First-principles data

formula; symmetry; case; functional; remark; result
ZrTiGe2O8; Immm; under 5 GPa pressure; DFT (r2SCAN); -; minimum optical phonon frequency ω_min at the Γ point (imaginary modes negative) 54.79 cm⁻¹
CoNiB2 (cobalt nickel boride); Amm2; -; DFT (PBEsol); -; minimum optical phonon frequency ω_min at the Γ point (imaginary modes negative) 242.5 cm⁻¹
KTlLi3I5 (potassium thallium lithium iodide); Cm; -; DFT (r2SCAN); -; electron band mass 1.65 mₑ
NbWGe2Si2; Cmmm; -; DFT (PBEsol); -; bulk modulus K 190 GPa
Zn4SeS2Te; I-4; -; Stillinger-Weber (force field); -; "Hill shear modulus 34.97 GPa; Hill-averaged Young's modulus 91.81 GPa; max. Γ phonon freq. (computed cell) 436.5 cm⁻¹; ΔE_mix vs. I-42m Zn4Se3Te and I-42m Zn4S3Te -0.059 meV atom⁻¹; Poisson's ratio from the Hill-averaged bulk and shear moduli 0.313; aggregate compressional wave velocity V_P 5.149 km s⁻¹"
BaSr3Mg2As4 (barium strontium magnesium arsenide); Cm; -; DFT (PBEsol); doubtful; electron band mass 0.16 mₑ
Ni-Ag-In compound NiAgIn4; P4/mmm; -; DFT (PBEsol); -; calculated band gap 0.00 eV
InAl2PAs2; P3m1; -; DFT (PBEsol); without LO-TO splitting; highest-frequency Γ mode without LO–TO splitting 413 cm⁻¹
Sn2AlTaO6; R-3; -; DFT (PBEsol); -; "orientationally averaged effective hole mass (harmonic average) 0.424 mₑ; Hill shear modulus 64.19 GPa; Hill-averaged Young's modulus 169.5 GPa; c11 254.2 GPa; c12 125.1 GPa"
RuOI2; Immm; -; r2SCAN+D3(BJ); -; mean atomic volume 24.4 Å³ per atom
CaMg3Se4 (calcium magnesium selenide); Cm; -; DFT (PBEsol); -; "relative permittivity ε_r (electronic contribution, averaged over directions) 4.640; mean long-wavelength refractive index 2.154"
Li2Al2SeS3; C2; -; optB88-vdW+U; -; electron band mass 0.43 mₑ